First-principles data

Si(110) slab with H atoms on the remaining surface sites, band of the Si-H stretch of SiH bonded to three Si (2 modes per cell) at the reacting site after the step Cl* + H* → HCl(g) (at two bonded surface atoms (Si-Cl and Si-H)), 1.3 nm² cell; DFT (PBEsol) (remark: the product may have lower forms); mean internuclear distance r of the bonds taking part in the stretch 1.509 angstrom
bare α-quartz SiO2(0001), closed by siloxane bridges, band of the symmetric C-H stretch of CH2 bonded to C and N (mixed with the antisymmetric C-H stretch of CH3 bonded to C; the higher in wavenumber of 2 such; one mode per cell) at the reacting site after the step Hf(NEtMe)4 → Hf(NEtMe)3* + NEtMe*, 1.4 nm² cell; r²SCAN+rVV10 (remark: the product may have lower forms); mean internuclear distance r of the bonds taking part in the stretch 1.086 angstrom; axial component of the bond's Cartesian interatomic force constant 31.5 eV/Å²; relative contribution of the named vibration to the band 79 %